Crystal & System & Functional & Remark & Rice-Wang change in cleavage work per impurity atom (negative when embrittling), impurity at its minimum-energy site on either cleaved surface [eV] & ΔW$_{sep}$ per unit area with the solute on its preferred fracture surface, at the most stable site [J/m2] & Surface segregation energy from a substitutional site in bulk RhAl, solute at its most stable site on either fracture surface (negative if bound) [eV] \\
\hline
W substituting for Al at the Σ3 (112)[1-10] symmetric tilt grain boundary in CsCl-type RhAl & one solute atom per 0.87 nm² & r2SCAN meta-GGA & not checked against measurements & -0.61 & -0.11 & -1.51 \\